r2SCAN meta-GGA gives a self-localized electron in MgNH [P6/m, hexagonal] (remark: no self-trapped carrier was found) a self-trapping energy of 0.00 eV.